Computed values

With r²SCAN, we obtain for H interstitial (H_i) near the interface, m-ZrO2(001) on a-SiO2 (0.1 Å into the amorphous SiO2 from interface 1, bonded to 1 O at charge +1, bonded to 1 Si + 1 Zr at charge -1) (remark: one site in one model; a metastable level in HSE06; the H stays a proton, with its electrons on the stack's own atoms; a charge may be bound only by the small cell; the same calculation in HSE06 missed its lab check) a transition level above valence band of monoclinic ZrO2 (0/-1) of 2.90 eV.
Calculations on Pca2₁ ZrO2 with 3.12% Al on cation sites and 1.56% Cl on anion sites (stress-free, one quasi-random Zr31AlO63Cl cell) with LDA yield a mean static permittivity (at fixed strain) of 24.9, a static permittivity along the long axis a (at fixed strain) of 20.8, a static permittivity along b (at fixed strain) of 26.8 and a static permittivity along the polar axis c (at fixed strain) of 27.0.
With harmonic transition-state theory on r2SCAN+rVV10//rev-vdW-DF2, we obtain for AlH(CH3)2* → AlH(CH3)* + CH3* on the Al/Rh-terminated RhAl(110) surface with 15.8 preadsorbed Al atoms/nm² (1.01 nm² cell) (remark: the same calculation in rev-vdW-DF2 missed its lab check on clean surfaces' barriers; the surface itself rearranges; an adsorbed state may be short-lived) a log10 of the backward rate constant in s⁻¹ (300 °C, per site at unit coverages) of 10.9.
With r2SCAN+rVV10, we obtain for layered hexagonal (held flat) AlN with Mg on 12.5% of the cation sites and Hf on 12.5% of the cation sites, with the dopants filling whole columns along c (stress-free, Al36Mg6Hf6N48 cell) (remark: not checked against measurements) a lattice constant a of 3.365 Å and a lattice constant c of 4.293 Å.
With r2SCAN+rVV10, we obtain for the reaction Ti-O + HCl → Ti-Cl + H-O of one molecule with one Ti-O bond in glassy SrTiO3 (at one 1.8 Å bond picked for a low transition state, with the attacked Ti bonded to 5 O, and the leaving O to 2 Ti and 1 Sr at angles of 95° and 143° to the bond, in the product) (remark: a learned potential made the glass; other bonds change too; the molecule falls apart with no barrier; the attacked bond doesn't fully break) a Bader charge of the attacked Ti of 2.25 e, a Bader charge of the leaving O of -1.37 e, a Bader charge of the molecule's Cl of -0.78 e and a Bader charge of the transferred H of 0.64 e.
With TASK, we obtain for a C dangling bond (backed by three Si) with As in place of the C near the interface of SiO2 on the polar faces of 4H-SiC (0.9 Å into the 4H-SiC from interface 2, the C face, (000-1), of 4H-SiC against SiO2) (remark: one site in one model; one charge is only metastable; the same calculation in HSE06 missed its lab check) a transition level above valence band of 4H-SiC (+1/0) of -0.07 eV.
Calculations on an O atom (bonded to 1 In, 1 Ga and 2 Zn; 2.96 Å from the defect) at an O vacancy holding one H (charge -1; as H on metal; the missing O was bonded to 3 In and 1 Zn; nearest metals In at 1.8 Å, In at 2.1 Å, Zn at 2.2 Å, In at 2.3 Å and Ga at 3.2 Å) in amorphous In-Ga-Zn oxide (In:Ga:Zn = 2:1:1) with r²SCAN (remark: not checked against measurements; a learned potential made the glass; it may ionize in a larger cell; metals trap two of the electrons, and in HSE06 such forms are almost never as stable as charge +1; without the cell's charged background, about 0.2 eV higher per unit of positive charge; with the core hole its sign may differ) yield an initial-state O 1s binding-energy shift (relative to its element's mean in the defect-free film) of 0.10 eV and an initial-state O 1s binding-energy shift (relative to the same atom without the defect) of 0.07 eV.
Calculations on Ge_2O≡Ge dangling bond near the Ge(001)/HfO2 interface (0.4 Å into the Ge from interface 2, the lower (001) face of Ge against HfO2, total charge 0, reaction: Ge-H + H2O → Ge-OH + H2) with r²SCAN (remark: one path at one site in one model; an end point may not be fully relaxed; may include a change elsewhere in the stack; not checked against measurements) yield an energy of the final state relative to the neutral passivated site alone and H2O in the gas of -0.26 eV.
With DD-PBE0 on HSE06 geometries, we obtain for a Be atom occupying a Ga lattice site (Be_Ga) in monoclinic gallia (charge 0, spin 1/2, on the Ga site with 4 O at a mean 1.84 Å, about Cs symmetry, nucleus: Ga with 6 O at 1.94 to 2.09 Å, 4.19 Å from the atom with the most spin, mean of 2 alike) a quadrupole coupling eQVzz/h of ⁶⁹Ga of 9.50 MHz and a net spin on the atom (in its Voronoi cell) of 0.000 electrons.
With PBE0-D3(BJ)//ωB97X-D3(BJ), we obtain for the gas-phase dissociative electron attachment e⁻ + MnEt(CO)4 → MnEt(CO)3⁻ + CO (remark: not checked against measurements; the double hybrid and the other functionals disagree) a thermochemical threshold energy at 0 K of -0.08 eV.
Calculations on an Au atom occupying a Bi lattice site (Au_Bi) in ferroelectric SBT with G0W0@r2SCAN + r2SCAN relaxation energies (remark: spin-orbit coupling matters here, and is left out; less sure for a partly filled d or f shell; the carriers may be the host's own; a charge may not be stable; the host's gap is unsure; not converged with the cell's size; not checked against measurements) yield a transition level above valence band (+3/0) of 0.70 eV.
Calculations on an O atom (bonded to 4 In; to 2 In and 1 Ga without the defect; 3.09 Å from the defect) at an O vacancy holding one H (charge -1; as H on metal; the missing O was bonded to 1 In and 2 Ga; nearest metals Ga at 2.0 Å, Ga at 2.2 Å, In at 2.3 Å, In at 2.8 Å and In at 3.5 Å) in a-InGaO (In:Ga = 1:1) with LAK on r2SCAN geometries (remark: such values missed their lab check; a learned potential made the glass; metals trap two of the electrons, and in HSE06 such forms are almost never as stable as charge +1; includes a lasting rearrangement of the glass) yield a quadrupole coupling C_Q of ¹⁷O of -2.69 MHz.
With DD-r2SCAN + one-dimensional multiphonon theory with HSE06 coupling, we obtain for the B interstitial (B_i) in alpha-quartz silicon dioxide (No. 154) (net spin 0 μB at charge -1 and 1 μB at charge -2, in a metastable form at charge -2) (remark: the repulsion is overstated; such values missed their lab check badly, and real capture can be far faster) a direct multiphonon capture cross-section at 300 K (electron capture at charge -1) of 1.3e-20 cm².
Calculations on an Si2Ga-coordinated O replacing an N dangling-bond atom near the Si3N4/Al0.25Ga0.75N interface on the polar faces of Al0.25Ga0.75N (1.4 Å into the amorphous Si3N4 from interface 1, the metal face, (0001), of Al0.25Ga0.75N against Si3N4) with HSE (remark: one site in one model; shallow levels aren't counted; the defect moves or rebonds away from this site; the carrier is trapped on other atoms nearby) yield a stable charge with the Fermi level at the VBM of Al0.25Ga0.75N of 1 e and a stable charge with the Fermi level at the CBM of Al0.25Ga0.75N of 0.00 e.
With HSE, we obtain for an O atom (bonded to 1 Ga at 1.82 Å and 2 Zn at 2.00 to 2.05 Å; 2.6 Å from the defect's centre; 6.8 Å into the amorphous InGaZnO4 from the interface) at W on Ga's site with added H (charge +3; spin moment 1 μB; 6.8 Å into the amorphous InGaZnO4 from the interface) in a stack of amorphous SiO2 on amorphous InGaZnO4 (remark: one small model of the interface; includes a wider rearrangement of the stack; an unsure alignment) an intrinsic-atomic-orbital (IAO) charge of O (ground state) of -1.06 e.
With PBEsol ΔSCF on r2SCAN+rVV10 geometries, we obtain for a C atom (in C2H6In; bonded to 3 H and In; one of 2 alike) of the adsorbed product of the step InMe3 → InMe2* + Me* on clean (110)-oriented InAs surface (coverage 0.64 per nm²) (remark: its lab check passed, but had no case like this; the product may have lower forms) a core-level C 1s binding energy (from the vacuum level of the adsorbate-free surface, calibrated to one measured line) of 288.54 eV.
Calculations on BP (F-43m) at 3.12% Ge occupancy of the P site (1.3×10²¹ Ge atoms per cm³) (periodic array of neutral dopants, at the undoped r2SCAN lattice, no spin-orbit coupling) with r²SCAN (remark: the same calculation in HSE06 missed its lab check) yield a computed change in the band gap (undoped host with as many holes in jellium) of 0.020 eV, an optical effective mass (undoped host with as many holes in jellium) of 0.417 m_e and a unscreened plasma energy (undoped host with as many holes in jellium) of 2.11 eV.
With r²SCAN, we obtain for antipolar orthorhombic (Pbca) HfO2 with La on 12.5% of the cation sites and compensating vacancies on 3.12% of the O sites (clamped to the polar phase's (111) plane at -2% biaxial strain, in its own lowest orientation, one quasi-random Hf28La4O62 cell) (remark: not checked against measurements) a shortest edge of the pseudocubic cell of 5.033 Å, a middle edge of the pseudocubic cell of 5.141 Å and a longest edge of the pseudocubic cell of 5.259 Å.
Calculations on interstitial O near the a-La2O3/a-SiO2 interface (3.3 Å into the amorphous La2O3 from interface 1, bonded to 3 La + 1 O at charge 0, bonded to 4 La at charge -2) with HSE (remark: one site in one model; a metastable level; the defect moves or rebonds away from this site; not converged with the cell's size; this method missed its lab check; includes rebonding) yield a vertical level above valence band of amorphous La2O3 (charge -1 to -2) of 2.94 eV, a relaxation energy after the vertical transition (charge -1 to -2) of 1.74 eV, a vertical level above valence band of amorphous La2O3 (charge -2 to -1) of -0.08 eV, a relaxation energy after the vertical transition (charge -2 to -1) of 1.28 eV and a mass-weighted displacement ΔQ between the charge states (-1/-2) of 7.0 amu^½ Å.
Calculations on a C atom (in C11H24N3Zr; bonded to 3 H and N; one of 6 alike) of reacted ZrCp(NMe2)3 (turned into C11H24N3Zr (with H from the slab, on O)) on OH/NH-terminated β-Si3N4(0001) with 6.0 OH nm⁻² and 6.0 NH nm⁻² (coverage 0.67 per nm²) with r2SCAN+rVV10 (remark: the surface is metastable, as it has a lower form; other products may be lower) yield a shortest bond length C-H of 1.09 Å, a longest bond length C-H of 1.10 Å, a bond length C-N of 1.45 Å and a height above the adsorbate-free surface's top heavy atom of 4.9 Å.
With DD-r2SCAN, we obtain for a vacant Ge site (Va_Ge) in rutile germanium oxide (No. 136) (net spin 2 μB at charge 0 and 1 μB at charge -1) (remark: the same atoms are lower as another defect; such values missed their lab check) an emission width at 0 K (electron capture at charge 0) of 0.67 eV and an emission width at 0 K (hole capture at charge -1) of 0.54 eV.
With r2SCAN on r2SCAN+rVV10 geometries, we obtain for a C atom (in C5H8InO3; bonded to 3 H and C; one of 2 alike) of the adsorbed product of the step O-In(acac)2* + H2O → O-In(OH)(acac)* + Hacac (earlier: In(acac)3 binds at O-H and loses acac as Hacac) on amorphous InGaZnO4 with 6.9 OH groups/nm² (coverage 0.86 per nm²) (remark: one small patch, and a learned potential made the glass; the surface is metastable, as it has a lower form; the product may have lower forms) a range of the initial-state C 1s shifts over the like atoms (highest less lowest) of 0.26 eV.
Calculations on an O atom (neighbours Ga at 1.83 Å (which has 4 O), Ga at 1.88 Å (5 O), In at 2.14 Å (5 O)) in amorphous multicomponent oxide with In, Ga and Zn cations in a mole ratio of 1:4:1 (defect-free, quenched sample 2, 1 eV broadening, energy scale calibrated to ZnO's measured peak) with LAK with a full core hole on r2SCAN geometries (remark: not checked against measurements; a learned potential made the glass) yield a peak cross-section of the O K-edge absorption (1st of 4 peaks) of 1.15 Mb, a peak cross-section of the O K-edge absorption (2nd of 4 peaks) of 0.73 Mb, a peak cross-section of the O K-edge absorption (3rd of 4 peaks) of 0.78 Mb and a peak cross-section of the O K-edge absorption (4th of 4 peaks) of 0.49 Mb.
Calculations on an O atom (bonded to 3 In and 1 Ga; to 2 In and 1 Ga without the defect; 2.85 Å from the defect) at interstitial H (charge -1; as H on metal; nearest metals In at 1.8 Å, Ga at 2.5 Å, Ga at 2.8 Å, Ga at 2.9 Å and Ga at 3.0 Å) in a-InGaO (In:Ga = 2:1) with r²SCAN (remark: such values missed their lab check; a learned potential made the glass; usually not the lowest form at this charge; includes a lasting rearrangement of the glass; the sign means little, as η is near 1) yield a quadrupole coupling C_Q of ¹⁷O of 3.27 MHz and a field-gradient asymmetry η of 0.90.
With r2SCAN+rVV10, we obtain for a gain peak (mostly the symmetric C-H stretch of CH3 bonded to Si; the lower in wavenumber of 2 such) in the infrared difference spectrum (after less before, reacting groups only, field normal to the surface, 20 cm-1 line width) of the step O-H* + SiMe3(NMe2) → O-SiMe3* + HNMe2 on hydroxyl-terminated bixbyite Y2O3(111) with 3.1 bridging OH groups per square nanometer (1.9 nm² cell) (remark: not checked against measurements; the product may have lower forms) an infrared intensity gained (per cell, as that of one line of the same height) of 1.3 km/mol.
Calculations on the B–N complex (B_Al–N_i) in wurtzite aluminium nitride (charge +1, spin 1, about Cs symmetry, nucleus: B with 4 N at 1.61 to 1.63 Å, part of the defect, 1.62 Å from the atom with the most spin) with HSE (remark: the ground state is unsure; in a test radical the isotropic part was over 25% off the all-electron value) yield a principal ¹¹B hyperfine value (smallest in size) of 7.52 MHz, a principal ¹¹B hyperfine value (middle in size) of 7.80 MHz, a principal ¹¹B hyperfine value (largest in size) of 22.6 MHz and a core-polarization part of the isotropic ¹¹B hyperfine coupling of -2.65 MHz.
With RPBE//r2SCAN+rVV10, we obtain for the ligand transfer F* + SiBr4 → Br* + SiFBr3, which hands Br to a top Al atom (originally bonded to 4 F and 2 O) on amorphous AlOF (1.39 nm² cell) (remark: r2SCAN+rVV10 missed its lab check on barriers; a lower path may exist; includes a rearrangement after desorption; one site of one small amorphous model; the barrier may be largely the molecule's release from another site; the starting site has a lower form) an overall barrier (largest rise from any state to a later one, desorption included) of 2.16 eV.
Calculations on an Ir atom occupying a Zr lattice site (Ir_Zr) in monoclinic zirconium oxide (net spin 0 μB at charge -1 and 1 μB at charge -2) with DD-r2SCAN (remark: one charge is never the lowest (negative U)) yield a transition level above valence band (-1/-2) of 4.81 eV and a transition level below conduction band (-1/-2) of 1.20 eV.
Calculations on Fe on Ga's site next to P on N's site in wurtzite GaN (P63mc) (charge +1, spin 2, about C3v symmetry, nucleus: Ga with 4 N at 1.96 Å, 5.58 Å from the atom with the most spin) with HSE (remark: may be spin-contaminated) yield a quadrupole coupling eQVzz/h of ⁶⁹Ga of 0.05 MHz, a net spin on the atom (in its Voronoi cell) of 0.000 electrons and a net p spin on the atom (in its PAW sphere) of 0.001 electrons.
With HSE06 on r2SCAN geometries, we obtain for an In atom (bonded to 6 O; 3.47 Å from the defect) at interstitial H (charge -1; as a hydroxyl; nearest metals Ga at 2.3 Å, Ga at 2.4 Å, In at 2.5 Å, Ga at 2.6 Å and In at 2.9 Å) in amorphous multicomponent oxide with In, Ga and Zn cations in a mole ratio of 1:2:1 (remark: such values missed their lab check, which had only other elements; a learned potential made the glass; metals trap two of the electrons, and in HSE06 such forms are almost never as stable as charge +1; includes a lasting rearrangement of the glass) a quadrupole coupling C_Q of ¹¹⁵In of 296 MHz.
With PBEsol on HSE06 geometries, we obtain for a Ru atom occupying a Si lattice site (Ru_Si) in 4H-carborundum (4H polytype, charge +1, spin 1/2, on the hexagonal site of Si, about C1 symmetry, nucleus: Si with 4 C at 1.87 to 1.92 Å, 3.1 Å from the atom with the most spin) (remark: sensitive to the k-mesh) a net spin on the atom (in its Voronoi cell) of 0.018 electrons.
Calculations on an ordered monolayer of the phosphonic acid C8H19O3P (R-PO(OH)2 → RPO3* + H2, R = octyl) on (111) face of bare rhodium with rev-vdW-DF2 (remark: this kind of calculation missed its lab check) yield a packing density with the lowest energy per molecule (out of 3.22, 4.02 and 4.6) of 4.02 molecules/nm².